Calculations on an ordered monolayer of the phosphonic acid C7H9O3P (R-PO(OH)2 → RPO3H* + ½ H2, R = benzyl) on bare Co(0001) (3.17 molecules per nm², 1 per cell) with optB88-vdW on rev-vdW-DF2 geometries (remark: not checked against measurements; uncertain by about 0.2 μB) yield an adsorption-induced change in the spin magnetic moment of the ferromagnetic slab of 0.0 μB per molecule. With ωB97X-D3(BJ), we obtain for the gas-phase addition Nb((CH3)3CN)(N(CH3)2)3 + BH3 → NbH(BH2NC(CH3)3)(N(CH3)2)3 a Hirshfeld partial charge on the Nb atom of the first reactant of 0.78 e, a B–H interatomic distance for the bond undergoing reaction in the second reactant of 1.20 Å, a Mayer bond index for the B-H bond that reacts in the second reactant of 0.98 and a net atomic charge of B in the second reactant from Hirshfeld analysis of 0.18 e. Calculations on an O vacancy with added H near the interface of amorphous ZrO2 on amorphous Al2O3 (1.8 Å into the amorphous ZrO2 from interface 1) with HISS (remark: one site in one model; a lower structure may be missing; the passivant doesn't stay bonded at the defect; its depth differs with its charge; not checked against measurements) yield a reaction energy of passivation with H₂ as the atomic reservoir, EF at midgap of amorphous ZrO₂ (negative if exothermic) of -0.05 eV. With PBEsol, we obtain for a single W adatom on Ta(110) under 3% of biaxial tension (remark: not checked against measurements) an adatom migration barrier for hopping in the most favourable direction of 0.936 eV. Calculations on the gas-phase formation of Zr(NH₂)₂F₂ and HF from Zr(NH₂)F₃ and NH₃ by protonolysis with collision-limit rate theory on ωB97M-V//ωB97X-D3(BJ) (remark: this method missed its lab check on rates; no saddle was found, and the real rate may be far lower) yield a log10 of an upper limit on the rate constant (cm³ molecule⁻¹ s⁻¹) at 100 °C in the high-pressure limit of -25.4, a log10 of an upper limit on the rate constant (cm³ molecule⁻¹ s⁻¹) at 200 °C in the high-pressure limit of -21.9, a log10 of an upper limit on the rate constant (cm³ molecule⁻¹ s⁻¹) at 300 °C in the high-pressure limit of -19.7 and a log10 of an upper limit on the rate constant (cm³ molecule⁻¹ s⁻¹) at 400 °C in the high-pressure limit of -18.0. Calculations on an O atom (bonded to 1 In and 2 Ga; 3.33 Å from the defect) at an O vacancy with one H 2.7 Å away (charge -1; as H on metal; the missing O was bonded to 2 In and 1 Zn; the metals nearest to the vacant site are Zn at 1.7 Å, In at 1.7 Å, In at 2.3 Å, Zn at 3.2 Å and In at 3.3 Å) in low-density amorphous structure of InGaZnO₄ at 5.53 grams per cubic centimetre with r2SCAN (remark: not checked against measurements; a learned potential made the glass; metals trap two of the electrons, and in HSE06 such forms are almost never as stable as charge +1; without the cell's charged background, about 0.2 eV higher per unit of positive charge; with the core hole its sign may differ) yield an initial-state ΔBE(O 1s) vs. the O mean in the defect-free film of 0.04 eV and an initial-state O 1s core-level binding energy shift relative to the same atom in the defect-free structure of -0.47 eV. Calculations on intact adsorbed COS on clean Ru(0001) (surface coverage 0.99 nm⁻²) with r2SCAN on r2SCAN+rVV10 geometries (remark: at best metastable, as a reacted form is lower) yield a post-adsorption work function φ of 4.68 eV. Calculations on the reaction RuCp2* → Ru(Cp)* + (Cp)* on Al-terminated RuAl(100) precovered with 2.5 (Cp) per nm² (lateral cell area: 1.61 nm²) with harmonic transition-state theory on RPBE//rev-vdW-DF2 (remark: only an estimate, as no saddle converged; may be too fast, as any rise to the separated fragments isn't counted; the reactant is unbound in this method, so this means little) yield a log10(kf/s⁻¹) at 200 °C of -24.1, a log10(kf/s⁻¹) at 300 °C of -17.8 and a log10(kf/s⁻¹) at 400 °C of -13.4. With r2SCAN molecular dynamics, we obtain for one impact of a neutral 25 eV Ar atom on Si(111), with one H on each top Si atom, after 5.2 exchanges per nm² of H for F (incident along the normal, on a line that passes 1.28 Å from F 1.6 Å above the top and 1.25 Å from Si 0.1 Å below the top, slab at 0 K) (remark: one trajectory, not a mean) a maximum depth d_max of Ar below the topmost host atom (negative above it) of 2.25 Å, a shortest distance reached between the projectile and any fluorine atom of 1.76 Å, a shortest distance reached between the projectile and any hydrogen atom of 2.59 Å, a shortest distance reached between the projectile and any silicon atom of 2.03 Å, a maximum Si recoil energy in the slab of 1.22 eV and a maximum F recoil energy in the slab of 5.59 eV. Calculations on Cl_S-doped wurtzite CdS (P63mc, 2.78% of S sites, 5.5×10²⁰ cm⁻³) (neutral dopant repeated periodically, cell clamped at the dopant-free r2SCAN+rVV10 lattice, SO coupling ignored) with HSE06 on r2SCAN geometries (remark: not checked against measurements) yield a rigid-band Fermi level above the CBM of the pristine host at the same electron density of 0.954 eV and an electronic density of states at EF from the undoped band structure, rigidly filled with the same number of conduction electrons of 1.2e+21 per eV per cm³. Calculations on interstitial calcium in cubic Sc₂O₃ [Ia-3] (at the global minimum of its migration energy profile) with r2SCAN (remark: not checked against measurements) yield a relaxation volume ΔV_rel of the +2 charge state, Fermi energy at the valence band edge of 14.1 Å^3 and a relaxation volume ΔV_rel of the +2 charge state, Fermi energy at the conduction band edge of 16.7 Å^3. With HISS, we obtain for Be on Zr's site in monoclinic ZrO2 [P21/c] (net spin 0 μB at charge 0 and 1 μB at charge -1, in a metastable form at charge 0) (remark: it has rearranged away from the named sites; the same atoms are lower as another defect; a lower electronic state was found; one charge is never the lowest (negative U); from an extrapolated curve; such values missed their lab check) an energy released on relaxing charge state -1 from the equilibrium geometry of charge state 0 to its own of 4.74 eV and a Huang-Rhys parameter for charge state -1, from the relaxed geometry of charge state 0 of 130. Calculations on a tantalum-on-hafnium substitution next to a nitrogen-on-oxygen substitution in ferroelectric orthorhombic HfO₂ (charge +1, spin 1/2, on the O site with 3 Hf at a mean 2.10 Å, about C1 symmetry, nucleus: O with 3 Hf at 2.03 to 2.16 Å, 2.68 Å from the atom with the most spin) with DD-PBE0 on HSE06 geometries (remark: the electron may be partly the host's own) yield an isotropic part of the ¹⁷O hyperfine tensor of -11.5 MHz, a uniaxial hyperfine constant b of the oxygen-17 nucleus (A∥ = a + 2b) of -6.56 MHz, a ¹⁷O CQ of 1.85 MHz and a local spin population from Voronoi analysis of 0.038 electrons. Calculations on the gas-phase formation of HfCl₄ and HF from HfCl₃F and HCl by protonolysis with transition-state theory with Eckart tunneling on r2SCAN-D4//ωB97X-D3(BJ) (remark: the same calculation in ωB97M-V missed its lab check on rates) yield a log₁₀ of the rate coefficient in cm³ molecule⁻¹ s⁻¹ at 100 °C in the high-pressure limit of -15.3, a log₁₀ of the rate coefficient in cm³ molecule⁻¹ s⁻¹ at 200 °C in the high-pressure limit of -14.8, a log₁₀ of the rate coefficient in cm³ molecule⁻¹ s⁻¹ at 300 °C in the high-pressure limit of -14.5 and a log₁₀ of the rate coefficient in cm³ molecule⁻¹ s⁻¹ at 400 °C in the high-pressure limit of -14.3. Calculations on Zr on Si's site next to Zr on Si's site in α-quartz SiO2 [P3221] (charge -1, spin 1/2, about C1 symmetry, nucleus: Si with 4 O at 1.58 to 1.63 Å, 5.15 Å from the atom with the most spin) with PBEsol on HSE06 geometries (remark: a lower, rearranged state exists) yield a local spin population from Voronoi analysis of 0.005 electrons. Calculations on an O atom (neighbours Ga at 1.87 Å (which has 4 O), Zn at 1.89 Å (3 O), In at 2.08 Å (5 O); 3.74 Å from the defect) at an O vacancy holding one H (charge -1; as H on metal; the missing O was bonded to 2 In, 1 Ga and 1 Zn; nearest metals Ga at 2.1 Å, In at 2.2 Å, Zn at 2.2 Å, In at 2.4 Å and Zn at 3.2 Å) in amorphous In-Ga-Zn oxide (In:Ga:Zn = 1:3:2) with r2SCAN ΔSCF (remark: not checked against measurements; a learned potential made the glass; it may ionize in a larger cell; metals trap two of the electrons, and in HSE06 such forms are almost never as stable as charge +1; without the cell's charged background, about 0.2 eV higher per unit of positive charge) yield an O 1s core-level binding energy shift relative to the O average in the defect-free film of -0.39 eV. Calculations on the reaction Cu(hfac)(cod)* → Cu(CF3C(O)CC(CF3)O)(cod)* + H* on Al/Cu-terminated η2-CuAl(001) (axes b < c < a) (cod: 1,5-cyclooctadiene, hfac: hexafluoroacetylacetonate) with rev-vdW-DF2 (remark: this method puts whole depositions too far uphill; an adsorbed state has a lower form, perhaps behind a barrier) yield a ΔE_rxn (species adsorbed separately) of 0.80 eV. With RPBE//rev-vdW-DF2, we obtain for SiHBr₂ adsorbed on tetragonal MoSi₂(110) with mixed Mo/Si termination (remark: the same calculation in rev-vdW-DF2 missed its lab check; some starts fell apart, so it may be short-lived) a formation energy taking HBr(g), SiH₄(g) and H₂(g) as reference states of -2.19 eV. With r2SCAN with HSE06 band edges, we obtain for Zn on Si's site in ZrSiO4 [I41/amd] (remark: a further charge may be stable) a most positive stable charge state of 0.00 e and a lowest stable charge state q of -2 e. With r2SCAN, we obtain for GaSb [F-43m] (stretched along [221], otherwise unconstrained) a [1-10] lateral strain at a longitudinal tensile strain of 1% of -0.1 %, a [1-10] lateral strain at a longitudinal tensile strain of 2.5% of -0.2 %, a [1-10] lateral strain at a longitudinal tensile strain of 5% of -0.3 %, a [1-10] lateral strain at a longitudinal tensile strain of 7.5% of -0.3 %, a [1-10] lateral strain at a longitudinal tensile strain of 10% of -0.4 % and a [1-10] lateral strain at a longitudinal tensile strain of 12.5% of -0.5 %. Calculations on an O vacancy near the interface of amorphous Al2O3 on SnO(001) (3.8 Å into the amorphous Al2O3 from interface 2, at a site bonded to 3 Al) with HSE06+D3(BJ) (remark: one site in one model) yield a net spin moment of the cell at charge +1 of 1 Bohr magnetons, a minimum Al–Al distance across the vacancy (q = +1) of 2.71 Å and a largest atomic Hirshfeld spin population, on Al, charge state +1 of 0.46 Bohr magnetons. With PBEsol ΔSCF on HSE06 geometries, we obtain for an added C atom (bonded to 3 H at 1.09 Å and 1 Si at 1.86 Å; 1.3 Å into the amorphous SiO2 from the Si0.75Ge0.25/SiO2 interface at the channel's lower face) at a Si dangling bond (backed by two Ge and one O) with added CH3 (charge 0; 1.1 Å into the amorphous SiO2 from the Si0.75Ge0.25/SiO2 interface at the channel's lower face) in a stack of HfO₂/SiO₂ on strained Si₀.₇₅Ge₀.₂₅(001) with the in-plane lattice constant of Si (remark: atoms' shifts narrowly missed their lab check; one small model of the interface; the alloy is an ordered stand-in) a carbon 1s core-electron binding energy (ref. Si₀.₇₅Ge₀.₂₅ VBM, single-line experimental calibration) of 284.09 eV. Calculations on Ir(EtCp)(chd) adsorbed on Ir(211) precovered with 7.7 O per nm² (1.82 nm² cell, chd: 1,3-cyclohexadiene) with optB88-vdW//rev-vdW-DF2 (remark: the same calculation in rev-vdW-DF2 missed its lab check on clean surfaces; an adsorbate's ring lies on the surface, and has nearly left its metal) yield a ΔE_ads (negative for stable adsorption) of -1.96 eV. With LAK on r2SCAN geometries, we obtain for an O atom (bonded to 3 Zn; 3.11 Å from the defect) at an O vacancy holding one H (charge -1; as H on metal; the missing O was bonded to 2 Ga and 1 Zn; nearest metals Ga at 1.7 Å, Zn at 1.9 Å, Ga at 2.5 Å, Zn at 3.2 Å and Ga at 3.3 Å) in amorphous In-Ga-Zn-O (In:Ga:Zn = 1:3:6) (remark: such values missed their lab check; a learned potential made the glass; it may ionize in a larger cell; metals trap two of the electrons, and in HSE06 such forms are almost never as stable as charge +1) an electric quadrupole coupling constant C_Q of the O-17 nucleus of 4.33 MHz. Calculations on the etch step (*Ge)2SiCl2 → the surface without it + SiCl2(g) (SiCl2 leaving; once the site has reacted with 1 Cl2) on (2×1) Si₀.₅Ge₀.₅(100) with one chlorine atom chemisorbed on each atom of the surface dimers (at the Si that starts bonded to Cl at 2.03, Cl at 2.09, Ge at 2.37 and Ge at 2.43 Å, whose 2.37 Å bond breaks, whose 2.43 Å bond breaks, 1.22 nm² cell) with r2SCAN+rVV10 (remark: includes the strain of a crowded layer; one random arrangement of the alloy) yield a zero-point energy correction to ΔE_rxn, products separated of -0.09 eV. Calculations on a free-standing 1.22 nm thick (100) film of PtAl [P213] (10 atomic layers, both faces Al/Pt-terminated and cut 0.92 Å above the next Al/Pt layer, with 4.2 N atoms/nm² adsorbed in an ordered layer on the top face) with RPBE on rescaled r2SCAN geometries (remark: not checked against measurements) yield a nitrogen adsorption energy ΔE_ads per adatom (referenced to ½ N₂, negative if favorable, without zero-point correction) of 1.00 eV. With r2SCAN+rVV10, we obtain for near-interface V_O, amorphous SiO₂ on 1L MoS₂ (2-coordinate site (bonded to Si) in a-SiO₂, 5.5 Å away from interface 2, electron chemical potential at the single-layer MoS₂ VBM, O₂ molecules as reservoir) (remark: one site in one model; not checked against measurements) a formation energy (q = +1) of 7.27 eV and a formation energy (q = 0) of 5.39 eV. With ωB97M-V//ωB97X-D3(BJ), we obtain for gaseous Cr(CO)5(PH3) (name: pentacarbonyl(phosphine)chromium) (remark: not checked against measurements) an EA_ad (anion is a loosely bound fragment complex) of 0.62 eV and a VDE of the anionic complex of weakly interacting fragments of 2.14 eV. With PBEsol ΔSCF on r2SCAN+rVV10 geometries, we obtain for a C atom (bonded to 3 H and N; one of 4 alike) of intact adsorbed W(NtBu)2(NMe2)2 on bare (0001)-oriented β-Si₃N₄ surface (surface coverage 0.67 nm⁻²) (remark: its lab check passed, but had no case like this; the surface is metastable, as it has a lower form; partly dissociated, with a bond stretched by over 18%) a C 1s binding energy (referenced to the vacuum level of the adsorbate-free surface, calibrated to one measured line) of 290.99 eV. Calculations on the second transition state in the aqueous oxidation of the Ge-Ge bond of GeH2(OH)-GeH3 (a cluster model of germanium) by H2O2 with HCl (3 further explicit waters, etchant at 1 mol/L, its parts already together, multistep oxidation; at this point: H transfer) with ωB97M-V/SMD//B3LYP-D4 yield a Ge-Ge Wiberg bond order (bond to the leaving group) of 0.97, an intrinsic atomic orbital partial charge on the central germanium atom of 0.64 e and an intrinsic atomic orbital (IAO) charge of the departing germanium of 0.28 e. Calculations on an O atom (bonded to 1 In, 1 Ga and 2 Zn; 3.74 Å from the defect) at an O vacancy (charge +2; the missing O was bonded to 2 In and 2 Zn; nearest metals Zn at 1.8 Å, In at 2.3 Å, In at 2.3 Å, Zn at 2.8 Å and Ga at 3.3 Å) in amorphous In-Ga-Zn-O (In:Ga:Zn = 1:1:2) with HSE06 on r2SCAN geometries (remark: such values missed their lab check; a learned potential made the glass; the sign means little, as η is near 1) yield an electric quadrupole coupling constant C_Q of the O-17 nucleus of 3.77 MHz. With LAK on r2SCAN geometries, we obtain for an O atom (bonded to 3 Ga; 2.20 Å from the defect) at interstitial H (charge +1; as a hydroxyl; nearest metals Ga at 2.3 Å, Ga at 2.8 Å, Ga at 2.9 Å, Zn at 2.9 Å and Ga at 3.1 Å) in a-Ga-Zn-O (cation ratio Ga:Zn = 5:1) (remark: such values missed their lab check; a learned potential made the glass) an electric quadrupole coupling constant C_Q of the O-17 nucleus of -2.10 MHz.